First-principles data

- TaTiCo4Al10 (#12): r²SCAN+rVV10 (remark: doubtful: the cell and its end members may not have kept one structure) energy of mixing ΔE_mix (reference states: TiCo2Al5 and TaCo2Al5, both in space group P2/m) -0.200 meV atom⁻¹